Computed values

| Formula | Space group | System | Functional | Remark | Result |
|---|---|---|---|---|---|
| wurtzite GaN | P63mc | Al on Ga's site next to a vacancy of Ga, charge -2, spin 1/2, about C1 symmetry, nucleus: N with 3 Ga at 1.92 to 1.93 Å, with the most spin | hybrid DFT (HSE06) | - | isotropic ¹⁴N hfcc 38.1 MHz; ¹⁴N anisotropic hyperfine constant b (A∥ = a + 2b) 38.8 MHz; e²Qq/h (¹⁴N) 4.13 MHz; η$_{EFG}$ 0.03; spin density integrated over the atom's Voronoi cell 0.852 electrons; s-orbital spin population in the atom's PAW sphere 0.024 electrons |
| hydroxylated ZrO$_{2}$($\bar{1}$11) in the monoclinic phase, with 4.5 bridging OH/nm² | - | reaction O-H* + MoO2Cl2 → O-MoO2Cl* + HCl at a full inhibitor layer of aniline (bound by aniline + OH* → C6H6N* + H2O; 2.3 per nm²), surface cell area 1.33 nm², p = 10 Pa | transition-state theory on optB88-vdW//r²SCAN+rVV10 | not checked against measurements; from a constrained structure, not a true saddle; the products lie above the transition state; with estimated vibrations | activation energy for reaction out of the adsorbed state from the Arrhenius equation at 400 °C 1.50 eV; log10 of the forward rate constant from the adsorbed state (s⁻¹) at 400 °C 2.0; base-10 logarithm of the reactive sticking coefficient, 400 °C -2.3 |
| initially bare rutile TiO2(110), after adsorbing 2.6 HBr per nm² | - | reaction HBr(g) → HBr(surface, split or whole), 1.15 nm² cell | HSE06//r²SCAN+rVV10 | not checked against measurements; sensitive to the slab's thickness | mean energy change of the reaction on going from zero to this coverage -1.07 eV; mean ΔE$_{rxn}$ from 1.7 nm⁻² up to this coverage -0.79 eV |
| amorphous Si2N2O | - | one He atom, at one cell's bottleneck, in a ring of 5 Si, 4 N and 1 O atoms, centred 2.1 Å from the nearest atom of the undisturbed glass, closest contact He to N 2.23 Å | transition-state theory on r²SCAN+rVV10 | not checked against measurements; a learned potential made the glass; uncertain by an order of magnitude or more; a real film may be far more permeable | log10 of that cell's dilute-gas permeability in mol/(m s Pa) at 25 °C -29.2; log10 of that cell's dilute-gas permeability in mol/(m s Pa) at 200 °C -23.4; log10 of that cell's dilute-gas permeability in mol/(m s Pa) at 400 °C -20.4; log10 of that cell's dilute-gas permeability in mol/(m s Pa) at 900 °C -17.4 |
| Ir_5 on clean IrO$_{2}$(110) | - | no reaction with the surface | RPBE | the same calculation in r2SCAN+rVV10 missed its lab check; the thin slab distorts | energy of the heaped or upright form less the flat-lying form -1.24 eV |
| ionizing electron–Sn(SiH$_{3}$) collision yielding SiH$_{3}$⁺ + Sn + 2e in the gas phase | - | - | r²SCAN-D4//ωB97X-D3(BJ) | not checked against measurements; an atom's spin-orbit lowering may be too small | thermochemical threshold at 0 K 10.43 eV |
| intermediate in the aqueous cleavage of the Si-O bond of Si(OH)3-OSi(OH)3 (a cluster model of SiO2) by water (helped by HF) | - | 3 further explicit waters, etchant at 1 mol/L, associative path; at this point: adduct | B3LYP-D4/C-PCM | - | Si-O bond distance (bond to the leaving group) 1.738 angstrom |
| WF$_{6}$ on fluorinated bixbyite Y$_{2}$O$_{3}$(111) (3.1 bridging F/nm²) | - | molecular adsorbate, areal density 0.52 nm⁻² | r²SCAN+rVV10 | - | slab deformation energy 1.63 eV; adsorbate strain energy (distortion/interaction analysis) 3.41 eV; interaction energy of the strained adsorbate and surface in the distortion/interaction analysis -7.90 eV; nonlocal dispersion contribution to the adsorption energy -0.43 eV |
| oxygen vacancy in 1:3:6 amorphous In-Ga-Zn oxide (In:Ga:Zn cation ratio) | - | Δμ = 0 relative to ½O$_{2}$, E$_{F}$ = CBM, sample 3 with 154 atoms | HSE06 (relaxed in HSE06) | a learned potential made the glass; not checked against measurements | formation energy E^f[X^q] of the lowest-energy site, q = +2 3.16 eV; formation energy E^f[X^q] of the lowest-energy site, q = 0 2.74 eV |
| 4H-CSi | - | Cl dopant on a C site, h configuration on the C sublattice, M(q = +1) = 0 μ_B, M(q = 0) = 1 μ_B | hybrid DFT (HSE06) | the spin is unsure; a lower electronic state was found; the carrier changes its orbital on the way; such barriers missed their lab check, and real ones can be far lower | Marcus activation energy for electron capture by the defect in charge state +1 0.00 eV; non-radiative hole-capture barrier by Marcus theory, starting from charge state 0 1.43 eV |
| amorphous form of InGaZnO$_{4}$ | - | O atom (bonded to 3 In and 1 Ga; 3.31 Å from the defect) at interstitial H (charge -1; as a hydroxyl; nearest metals Zn at 2.1 Å, Ga at 2.4 Å, In at 2.5 Å, Zn at 2.6 Å and Zn at 2.7 Å) | LAK on r²SCAN geometries | such values missed their lab check; a learned potential made the glass; metals trap two of the electrons, and in HSE06 such forms are almost never as stable as charge +1; includes a lasting rearrangement of the glass | C_Q(¹⁷O) 1.42 MHz |
| c-Si | - | complex formed by substitutional Al and substitutional In, charge -1, spin 1/2, about C3v symmetry, nucleus: Al with 3 Si at 2.39 to 2.40 Å and 1 In at 2.71 Å, part of the defect and with the most spin | DD-PBE0 on HSE06 geometries | - | ²⁷Al C$_{Q}$ 12.5 MHz; spin density integrated over the atom's Voronoi cell 0.261 electrons |